* Ti$_2$PtNiGe$_2$ (space group P$\bar{4}$m2, tetragonal): HSE06 calculated energy gap 0.59 eV
* BaZn$_2$GaSn (space group I4mm, tetragonal): HSE06 atomic volume 24.2 Å³ per atom
* MnGa$_2$S$_4$ (space group I$\bar{4}$, tetragonal), -3% biaxial strain in the (001) plane: DD-r2SCANH total magnetic moment per atom 0.71 Bohr magnetons per atom
* Ag$_8$B$_3$C (space group Pm$\bar{3}$m, cubic): mBEEF formation energy from the elements 0.99 eV/atom
* NiAl$_2$ (space group Fm$\bar{3}$m, cubic): HSE12+SOC frequency of the lowest Γ-point optical mode (negative values denote imaginary frequencies) 271.8 cm^-1
* Sr$_3$SSe$_2$ (space group P$\bar{3}$m1, trigonal), +1% uniaxial strain along [1-100]: r2SCAN (remark: without LO-TO splitting) maximum zone-center phonon frequency (no LO-TO splitting) 233 cm^-1
* MnAu$_2$Ga (space group Fm$\bar{3}$m, cubic), +2.4% uniaxial strain along [110], other dimensions held: PBEsol frequency of the lowest Γ-point optical mode (negative values denote imaginary frequencies) 73.50 cm^-1
* CsSrH$_2$F (space group P4/mmm, tetragonal), +3% biaxial strain in the (001) plane, other dimensions held: HSE06 calculated energy gap 3.85 eV
* KGeO$_3$ (space group P4mm, tetragonal), on the lattice of KSnO3: r2SCAN Drude plasma energy ħω_p averaged over directions 1.715 eV, intraband plasma frequency ω$_p$ (E ∥ ab) 2.091 eV, bare c-axis plasma frequency ω$_p$,c 0.282 eV, (ρλ)_avg over directions 25.27 10⁻¹⁶ Ω m², bulk resistivity × MFP, basal plane 17.11 10⁻¹⁶ Ω m², c-axis resistivity–mean free path product 540.9 10⁻¹⁶ Ω m²
* ScCo$_2$Pb (space group Fm$\bar{3}$m, cubic): HSE03 calculated energy gap 0.00 eV
* RbAuClF$_2$ (space group C2/m, monoclinic): r2SCAN (remark: doubtful) electron band mass 5.03 mₑ
* Cd$_2$Mg$_3$ZnS$_6$ (space group P1, triclinic): r2SCAN (remark: without LO-TO splitting) maximum zone-center phonon frequency (no LO-TO splitting) 360 cm^-1